First-principles data

dissociation of [Mg(C$_2$H$_3$O$_2$)(H$_2$O)$_5$]⁺ into [Mg(C$_2$H$_3$O$_2$)(OH)(H$_2$O)$_4$] and H⁺ in aqueous solution, ligand, in any protonation state: acetate; ωB97M-V/SMD//B3LYP-D4 with no outer waters and a literature proton hydration energy (remark: this method missed its lab check; the method's mean absolute error on like measurements is 4.1 log units); pKa at 25 °C 12.7; standard Gibbs energy of reaction at 25 °C 72.4 kJ/mol
regular Hf atom (as a self-trapping site) near the interface of HfO2/SiO2 on Si0.75Ge0.25(001) strained to Si, 0.7 Å into the amorphous SiO2 from interface 2, the first interface of SiO2 with HfO2, at a site bonded to 5 O; TASK (remark: one site in one model; shallow levels aren't counted); stable charge across the gap of Si0.75Ge0.25 0.00 e
a single Hf adatom on Zn(0001); transition-state theory on PBEsol with r2SCAN+rVV10's prefactor (remark: the same calculation in r2SCAN+rVV10 missed its lab check on barriers); rate per path of hopping in the easiest direction (25 °C) 0.052 s⁻¹; rate per path of hopping in the easiest direction (100 °C) 32 s⁻¹; rate per path of hopping in the easiest direction (250 °C) 47000 s⁻¹; rate per path of hopping in the easiest direction (400 °C) 2.7e+06 s⁻¹
Ta5N6 [P63/mcm], neutral Ta vacancy, the lowest of the inequivalent Ta sites, removed Ta referred to the pure element; PBEsol on rescaled r2SCAN geometries (remark: not checked against measurements; the real crystal is probably full of vacancies, unlike this ideal one); formation energy 0.86 eV
the reaction cyclo[CH(O)CHCHCHCHCH]* + O* → cyclo[CCHCH(O)CHCHCH]* + OH* on W(110); r2SCAN+rVV10//rev-vdW-DF2 (remark: not checked against measurements); reaction energy (each species adsorbed separately) 0.76 eV
Si-N cleavage reaction in silicon nitride wet etching by aqueous HF$_2$⁻ (model cluster Si(OH)$_3$-NHSiH$_3$), 1 M etchant, 4 more waters treated explicitly, associative channel; LC-ωPBE-D3(BJ)/SMD//B3LYP-D4 (remark: this method missed its lab check; the change with temperature is unreliable; ωB97M-V's Si-N barriers are far below those from measured etch rates); log10 of the Eyring rate per bond in s⁻¹ (80 °C, 1 mol/L of etchant) 3.7
the gas-phase ion-pair formation e⁻ + MoOCl(OiPr) → MoCl(OiPr)⁺ + O⁻ + e⁻; CCSD(T)//ωB97X-D3(BJ) (remark: not checked against measurements; some of this molecule's thresholds have a large triples correction); thermochemical threshold energy at 0 K 12.62 eV
gas-phase ion-pair formation e⁻ + YCl2(NMe2) → YCl(NMe2)⁺ + Cl⁻ + e⁻; PBE0-D3(BJ)//ωB97X-D3(BJ) (remark: not checked against measurements); thermochemical threshold energy at 0 K 7.54 eV
wurtzite GaN [P63mc], B on Ga's site next to Fe on Ga's site, in its lowest form at each charge; DFT (r2SCAN) (remark: not checked against measurements); lowest principal value of the elastic dipole (positive if it expands the crystal) (charge +1, Fermi level at the valence band top) -15.4 eV; middle principal value of the elastic dipole (positive if it expands the crystal) (charge +1, Fermi level at the valence band top) -11.6 eV; highest principal value of the elastic dipole (positive if it expands the crystal) (charge +1, Fermi level at the valence band top) -1.7 eV
Ge DB backed by three Ge atoms near the Ge(110)/GeO$_2$ interface, depth 0.7 Å in Ge at interface 2, E$_F$ at the Ge valence-band maximum, relative to isolated H$_2$ molecules; DFT (r2SCAN) (remark: one site in one model; not checked against measurements); formation energy from the H-passivated site (charge +1) 1.10 eV; formation energy from the H-passivated site (charge 0) 0.71 eV; formation energy from the H-passivated site (charge -1) 0.67 eV
amorphous ternary oxide containing gallium and zinc in a mole ratio of 1 to 1, Ga atom (neighbours O at 1.87, 1.89, 1.92, 1.95 and 2.19 Å; nearest metal Zn at 2.85 Å; 4.44 Å from the defect) at an O vacancy holding one H (charge 0; as H on metal; the missing O was bonded to 2 Ga and 1 Zn; nearest metals Ga at 1.8 Å, Ga at 1.8 Å, Ga at 3.5 Å, Zn at 3.6 Å and Zn at 3.6 Å); LAK on r2SCAN geometries (remark: not checked against measurements; a learned potential made the glass; the isotropic part lacks core polarization; this form is never the stable one in HSE06); isotropic ⁶⁹Ga hyperfine coupling 41.7 MHz; principal ⁶⁹Ga hyperfine value (smallest in size) 40.6 MHz; principal ⁶⁹Ga hyperfine value (middle in size) 40.9 MHz; principal ⁶⁹Ga hyperfine value (largest in size) 43.5 MHz
short-circuited VN(111)/Al$_{0.86}$Sc$_{0.14}$N(0001)/VN(111) capacitor with a wurtzite film and N-terminated electrodes, monodomain ordered-alloy ferroelectric (zigzag minority-cation chains) 8 cation layers thick, B1 VN constrained to its in-plane lattice, abrupt interfaces; r2SCAN+rVV10 (remark: not checked against measurements); lower principal strain of the electrode to fit the film (positive if tensile) -3.7 %; higher principal strain of the electrode to fit the film (positive if tensile) -3.4 %
otherwise clean (110)-oriented InP surface, reaction Cl* + H* → HCl(g) (recombinative desorption) at two top atoms that face each other across a trough (In-Cl and P-H), slab model with a 1.47 nm² lateral cell; HSE06-D3(BJ)//r2SCAN+rVV10 (remark: not checked against measurements); reaction energy (to the separated products) 1.40 eV; reaction energy (to the adsorbed products, before desorption) 1.01 eV; desorption energy of the gaseous product 0.38 eV
the reaction CH3C(O)CHCHCHCH* → CH2C(O)CHCHCHCH* + H* on Pt(111); rev-vdW-DF2 (remark: this method missed its lab check); activation barrier from the adsorbed reactant 0.84 eV
freestanding (101)-oriented tetragonal ZrO$_2$ (P42/nmc) thin film with a thickness of 6 cation layers, Al substituting Zr (1) and F substituting O (1) per 45 Å² surface cell, in the second cation layer, bare, hkl referred to 3.6 × 3.6 × 5.2 Å; one-shot HSE06 on r2SCAN+rVV10 orbitals and geometries (remark: not checked against measurements; the k-mesh can miss a band edge); ionisation energy (face near the dopants) 7.85 eV; ionisation energy (far face) 7.89 eV; electron affinity (face near the dopants) 2.36 eV; electron affinity (far face) 2.40 eV; theoretical band gap (counting any surface states) 5.49 eV
a-Si$_3$N$_4$ with coverages of 4.3 nm⁻² for F and 4.3 nm⁻² for NH, etch step (*N)3SiF + CH3F(g) → (*N)2SiF2 + *N(CH3) (CH3F breaking the Si-N back bond), at the silicon atom that originally has one 1.58 Å Si-F bond and 1.73, 1.77 and 1.80 Å Si-N bonds, losing the 1.80 Å bond, 1.16 nm² per cell; transition-state theory on rev-vdW-DF2//r2SCAN+rVV10 (remark: r2SCAN+rVV10 missed its lab check on barriers; a lower path may exist; a structure isn't fully relaxed; its edge-sharing tetrahedra may be unusually reactive; one patch of a glass that a learned potential made; one site of one small amorphous model; the surface is metastable, as it has a lower form); log10 of the rate of crossing the barrier in s⁻¹ (from the gas at 1 Torr, per free site, 25 °C) -30.0; log10 of the rate of crossing the barrier in s⁻¹ (from the gas at 1 Torr, per free site, 250 °C) -15.8; log10 of the rate of crossing the barrier in s⁻¹ (from the gas at 1 Torr, per free site, 600 °C) -8.1; log10 of the rate constant of crossing the barrier in s⁻¹ (from the adsorbed state, 25 °C) -25.6; log10 of the rate constant of crossing the barrier in s⁻¹ (from the adsorbed state, 250 °C) -9.2; log10 of the rate constant of crossing the barrier in s⁻¹ (from the adsorbed state, 600 °C) -0.5